First-principles data

BF3 [P21/c]
functional: r2SCAN+rVV10
theoretical E$_g$ (direct): 9.52 eV

LaAgTe$_2$ [Amm2]
functional: HSE06
theoretical E$_g$ (direct): 1.14 eV
theoretical energy gap including spin-orbit interaction: 0.55 eV
theoretical smallest direct gap including spin–orbit coupling (SOC): 1.06 eV

K$_2$NaCaCl$_5$ [Cmc2$_1$]
functional: HSE06
theoretical E$_g$ (direct): 6.42 eV
theoretical energy gap including spin-orbit interaction: 6.38 eV

KCa$_2$MnCl$_8$ [P2/m]
functional: r2SCAN+U+rVV10
theoretical E$_g$ (direct): 1.07 eV

PbZnUO5 [C2/c]
functional: HSE06
theoretical E$_g$ (direct): 3.61 eV
theoretical energy gap including spin-orbit interaction: 3.34 eV
theoretical smallest direct gap including spin–orbit coupling (SOC): 3.41 eV

ordered GeTe$_{0.8}$Se$_{0.2}$ [C2/m]
functional: HSE06
theoretical E$_g$ (direct): 0.41 eV
theoretical energy gap including spin-orbit interaction: 0.27 eV
theoretical smallest direct gap including spin–orbit coupling (SOC): 0.27 eV

AgHg2O2(NO3) [Pnma]
functional: HSE06
theoretical E$_g$ (direct): 1.99 eV
theoretical energy gap including spin-orbit interaction: 1.96 eV
theoretical smallest direct gap including spin–orbit coupling (SOC): 1.99 eV

rhombohedral PrNa3Cl6 [R3, rhombohedral]
functional: HSE06
remark: 4f levels left out
theoretical E$_g$ (direct): 6.48 eV

ordered Sr$_{0.5}$Ca$_{0.5}$TcO$_4$ [I$\bar{4}$]
functional: HSE06
theoretical E$_g$ (direct): 1.89 eV

RbAgI$_2$ [Cmcm]
functional: HSE06
theoretical E$_g$ (direct): 3.09 eV
theoretical energy gap including spin-orbit interaction: 2.90 eV
theoretical smallest direct gap including spin–orbit coupling (SOC): 2.90 eV

Cs$_2$RbYCl$_6$ [Pmmn]
functional: r2SCAN+rVV10
theoretical E$_g$ (direct): 5.60 eV

K$_3$Zn$_2$MnF$_9$ [P4/mmm]
functional: r2SCAN+U
theoretical E$_g$ (direct): 3.28 eV